DFT results

formula & symmetry & case & functional & remark & vacuum work function [eV] \\
\hline
Sc$_3$CuO & Cmcm & (110) slab, 9.4 Å slab & DFT (PBEsol) & - & 3.1 \\
TiMo$_2$Ga$_2$ & P4/mbm & (101) slab, 9.1 Å slab & hybrid DFT (HSE06) & doubtful: the cells may differ in a second way, such as a distortion that only some of them made, so their differences needn't come from the stated change & 3.9 \\
La$_2$Y$_3$ & R-3m & (10-11) slab, 9.3 Å slab & r2SCAN+SOC & - & 3.0 \\
Zr$_2$Zn$_3$ & Cmcm & (001) slab, 8.4 Å slab & hybrid DFT (HSE06) & - & 4.1 \\
V$_2$CuGa & P2$_1$/m & (010) slab, 7.8 Å slab & r2SCAN+rVV10 & - & 4.1 \\
V$_3$S$_2$ & - & ultrathin sheet & DFT (r2SCAN) & - & 4.3 \\
GeSeTe & P3m1 & sheet, 3 layers & DFT-LDA & doubtful & 5.2 \\
NbPt$_4$Pd$_2$ & - & (110)-oriented film, thickness ≈ 11 Å, indices referred to the ordered cell, Au substituted for the outermost Pd & hybrid DFT (HSE06) & - & 5.2 \\
RhCu5 & C2/m & (010) surface, 3.6 Å film & DFT (PBEsol) & - & 5.0 \\
CoNi$_2$Al$_2$ & - & (001)-oriented film, thickness: approx. 7 Å, indexing: ordered cell & PBEsol+SOC & - & 4.9 \\
Ti$_3$Co & Imm2 & (100) slab, 8.6 Å slab & DFT (PBEsol) & - & 3.7 \\
Ag$_3$Cu & R-3m & (11-20) slab, 12.7 Å slab & DFT (PBEsol) & - & 4.2 \\
Ca$_2$AlSi & - & (010)-oriented film, thickness ≈ 11 Å, indices referred to the ordered cell, Zr substituted for the outermost Ca & DFT-LDA & - & 3.8 \\
Ta$_3$Mo & Pmma & (100) slab, 11.5 Å slab & DFT (PBEsol) & - & 4.8 \\
In$_2$GaAs$_2$Sb & P-3m1 & (10-10) slab, 3.4 Å slab & DFT (PBEsol) & - & 4.4 \\
Co8Al & I4/mmm & (101) surface, 9.4 Å film & hybrid DFT (HSE06) & - & 4.1 \\
Pd$_2$Au$_2$Ag$_3$ & C2/m & (100) slab, 8.8 Å slab & r2SCAN+SOC & doubtful & 4.5 \\
Pd$_5$In$_2$Ge & Pbam & (100) slab, 5.6 Å slab & v2-sregTM & - & 4.6 \\
Zr$_2$ZnAl & I4/mmm & (100) slab, 10.7 Å slab & DFT (PBEsol) & - & 3.8 \\
ScPd4Au3 & I4/mmm & (100) surface, 4.1 Å film & hybrid DFT (HSE06) & - & 4.9 \\
AgCoF$_4$ & Cmmm & (010) slab, 14.5 Å slab & DFT (PBEsol) & not the ground state & 6.9 \\
RhPt$_3$Sb$_8$ & R-3 & (0001) slab, 11.1 Å slab & SOGGA & - & 4.4 \\
Sc$_2$CrC$_2$ & C2/m & (001) slab, 11.0 Å slab & DFT (PBEsol) & - & 3.4 \\
RuRhCoAl3 & P3m1 & (11-20) surface, 6.2 Å film & r2SCAN+rVV10 & - & 4.8 \\